Computed values

Task: estimate the DFT-r2SCAN result for NdPd2Si2 (001) (I4/mmm) (top layer Si, then 2 Pd).
Answer: work function 4.68 eV